{"formula": "monoclinic WOs3P6Sb2", "sg": "Cm", "xc": "r²SCAN", "crystal density [g/cc]": 9.904, "mean nearest-neighbor separation [Å]": 2.365, "lattice parameter a [Å]": 11.15, "b [Å]": 3.397, "c [Å]": 10.48, "β (conventional cell) [deg]": 90.95}